DFT results

According to HSE, Ga$_{3}$O$_{4}$ (#12) has a calculated smallest direct band-gap energy E$_{g}$,dir of 4.02 eV.
According to r²SCAN+U, GeW2O6 (P42/mnm) (temperature: 300) (remark: without scattering by spins) has a largest principal value of the r2SCAN+U BTE lattice thermal conductivity tensor at 300 K of 15.55 W/m-K, a κ$_{l}$,avg (300 K, isotopically pure, BTE, r²SCAN+U) of 14.39 W/m-K, a κ$_{ph}$,a (300 K, r2SCAN+U BTE) of 15.55 W/m-K, a lattice thermal conductivity along the b axis at 300 K (BTE, r2SCAN+U) of 15.55 W/m-K and a lattice thermal conductivity along the c axis at 300 K (BTE, r2SCAN+U) of 11.48 W/m-K.
At the r²SCAN level, CuGaTi2O6 (C2/m) shows an electronic part of the relative permittivity at the r²SCAN level of 4.97.
At the r²SCAN level, the Ni$_{2}$SrGe(001) surface (#59) (nonmagnetic calculation) shows a surface energy of 0.7 J/m².
At the strained cells' levels (r²SCAN, without spin-orbit coupling) level, ZnSb2O6 (P42/mnm) shows a conduction-band deformation potential of 10.0 eV.
At the HSE06 with spin-orbit coupling where it matters, averaged at 300 K, over all directions level, ordered Ge$_{0.5}$Si$_{0.5}$As (#8) (carriers: holes) shows a ⟨m$_{h}$*⟩ (HSE06) of 0.50 m0.
According to r²SCAN, for the best-conducting or the mean polarisation, GaNiMg$_{2}$ (#216) has an energy ħω_pl of the lowest plasma resonance (highest-conductivity or mean polarisation) of 1.36 eV.
According to r²SCAN, Hf2CoCuSn2 (P-4m2) has an average sound velocity v$_{m}$ of 3.08 km/s, a maximum sound velocity over all directions of 4.92 km/s, a minimum acoustic velocity v$_{min}$ over all propagation directions of 2.69 km/s, a Z$_{ac}$ (polycrystalline) of 49.9 MRayl and a Cahill–Watson–Pohl κ$_{L}$,min at T = 300 K of 0.74 W/m-K.